First-principles data

- aqueous conversion of [Al(C5H7O2)(OH)(H2O)3]⁺ (octahedral, singlet, ligand bound by 2 carbonyl O) to [Al(C5H7O2)(OH)(H2O)2]⁺ (trigonal bipyramidal, singlet, ligand bound by 2 carbonyl O), balanced by liquid water; ligand, in any protonation state: acetylacetonate: r²SCAN-D4/SMD//B3LYP-D4 with no outer waters (remark: not checked against measurements) standard Gibbs energy difference (products − reactants) at 25 °C 12.5 kJ mol⁻¹
- fluorinated monoclinic HfO2(-111) surface with 18.3 F atoms per nm², one impact of a neutral 25 eV F atom, incident along the normal, on a line that passes 1.14 Å from F 1.0 Å above the top and 1.30 Å from Hf 0.5 Å below the top, slab at 0 K: r²SCAN molecular dynamics (remark: not checked against measurements; one trajectory, not a mean) relaxed depth of the F that stays (below the host's highest atom, negative above it) 1.8 Å, number of the slab's bonds left broken (between the atoms that remain, after relaxing) 4, number of new bonds in the slab (between the atoms that remain, after relaxing) 2
- N/Ru(10-15) adlayer system with atomic N, in-plane cell area 1.35 nm²: rev-vdW-DF2 Φ(θ = 8.9 nm⁻²) 5.83 eV, mean Bader partial charge summed over each adsorbate, at 8.9 adsorbates per square nanometer -0.82 e, Φ(θ = 11.8 nm⁻²) 5.92 eV, mean Bader partial charge summed over each adsorbate, at 11.8 adsorbates per square nanometer -0.80 e
- the reaction Al(CH3)ClF* → Al(CH3)F* + Cl* on Al/Ir-terminated IrAl(110): optB88-vdW//rev-vdW-DF2 (remark: this method puts whole depositions too far uphill) reaction energy for separately adsorbed reactants and products 0.12 eV
- rock salt-type AlN:Zn,V (25% Zn, 12.5% V, relative to all cations), fully relaxed, single Al30Zn12V6N48 SQS: DFT-LDA (remark: the same calculation in r2SCAN+rVV10 missed its lab check) energy above the wurtzite phase 254.6 meV per formula unit
- gas-phase reaction Ru(EtCp)2 + Si(NH2)4 → Ru(NHSi(NH2)3)(EtCp) + EtCpH, second reactant: a molecular model of an amino group; surface modeled: silicon nitride; EtCpH: 1-ethylcyclopentadiene: transition-state theory with Eckart tunneling on r²SCAN-D4//ωB97X-D3(BJ) (remark: not checked against measurements; another of the model's groups binds in the highest saddle, which may lie too low) log₁₀[k∞(100 °C)/(cm³ molec⁻¹ s⁻¹)] -39.8, log₁₀[k∞(200 °C)/(cm³ molec⁻¹ s⁻¹)] -34.7, log₁₀[k∞(300 °C)/(cm³ molec⁻¹ s⁻¹)] -31.4, log₁₀[k∞(400 °C)/(cm³ molec⁻¹ s⁻¹)] -29.1
- HO2⁻-mediated Ge–Ge bond oxidation of the Ge model cluster GeH2(OH)–GeH3 in water, concerted oxidation with 3 additional explicit waters, etchant concentration 1 mol L⁻¹: PBE0-D3(BJ)/SMD//B3LYP-D4 (remark: this method missed its lab check; the change with temperature is unreliable; ωB97M-V's barriers for Ge and SiGe are far above those from measured etch rates) lg(k/s⁻¹) per bond from Eyring theory at 80 °C and c(etchant) = 1 mol/L 0.8
- gas-phase dissociative ionization e⁻ + YCl3(NCMe) → YCl3 + MeCN⁺ + 2 e⁻, NCMe: acetonitrile: PBE0-D3(BJ)//ωB97X-D3(BJ) (remark: not checked against measurements) thermodynamic threshold energy at 0 K 13.12 eV
- gas-phase ligand exchange Rh(acac)(cod) + BH3 → RhH(cod) + BH2OC(CH3)(CHC(CH3)(O)), acac: acetylacetonate, cod: 1,5-cyclooctadiene: transition-state theory with Eckart tunneling on ωB97M-V//ωB97X-D3(BJ) (remark: not checked against measurements; a lower saddle may exist; overstated, as the saddle lies below the reactants) log₁₀ reaction probability per collision (100 °C, high-pressure limit) -4.6, log₁₀ reaction probability per collision (200 °C, high-pressure limit) -4.6, log₁₀ reaction probability per collision (300 °C, high-pressure limit) -4.6, log₁₀ reaction probability per collision (400 °C, high-pressure limit) -4.6
- amorphous SiO2 surface with an OH density of 4.1 nm⁻², reaction O-H* + O-Ru(C5H5)* → (O)2Ru* + CpH (later ligand exchange; following O-H* + RuCp2 → O-Ru(C5H5)* + CpH; the grafted Ru is bonded to one O and one OH of the surface), A = 1.45 nm² per surface cell: r²SCAN+rVV10 (remark: one patch of a glass that a learned potential made) Bader charge on the reacting O atom in the transition state -1.39 e, Bader charge on the reacting H atom in the transition state 0.22 e, Bader charge on the reacting Ru atom in the transition state 0.96 e
- gas-phase dissociative ionization e⁻ + AsH(OMe) → AsH + OCH3⁺ (rearranged) + 2 e⁻: PBE0-D3(BJ)//ωB97X-D3(BJ) (remark: not checked against measurements) thermodynamic threshold energy at 0 K 10.03 eV
- rutile TiO2 with 1 La for Ti and 1 Ta for Ti in 8 formula units, lowest arrangement found, stress-free, space group P1, the ideal rutile cell's axes a ≤ b: r²SCAN+rVV10 (remark: this method missed its lab check; the rutile cell is partly reconstructed; the cell is polar, so this may be a frozen ferroelectric's response; undoped rutile TiO2 comes out much too soft) frequency of the soft mode polarized along a 48 cm-1, soft-mode wavenumber along b 214 cm-1, wavenumber of the soft transverse optical phonon polarised along c 104 cm-1, soft-mode share of the a-axis lattice permittivity 0.19, soft-mode share of the b-axis lattice permittivity 0.11, relative contribution of the soft mode to the lattice dielectric constant along c 0.32
- untwisted bilayer MoS2 with stacking sequence AbA-AbA, strain: -1% biaxial, stacking order: bottom → top, anions: uppercase: HSE06-D3(BJ) on r²SCAN+rVV10 geometries (remark: not checked against measurements; sensitive to the layer spacing, which this method didn't relax) energy relative to AbA BcB stacking 114.08 meV per unit cell
- theta-Al2O3 in C2/m, #12, Hf_Al, lowest-energy configuration for each charge state: DD-r²SCAN (remark: not checked against measurements) V_rel (q = 0) 11.9 Å3
- NbC in Fm-3m, #225, H trapped at a vacancy of Nb: r²SCAN+rVV10 on rescaled r²SCAN geometries (remark: not checked against measurements) log₁₀ cv for 50% H trapping at 100 °C (cv in vacancies per host atom) -26.3, log₁₀ cv for 50% H trapping at 400 °C (cv in vacancies per host atom) -14.9, log₁₀ cv for 50% H trapping at 800 °C (cv in vacancies per host atom) -9.6
- Al self-diffusion along the Σ19 (331)[1-10] symmetric tilt grain boundary in fcc Al: GGA-PBEsol (remark: the same calculation in r2SCAN missed its lab check; may depend on the cell's width) activation energy for Al self-interstitial migration along [11-6] 0.55 eV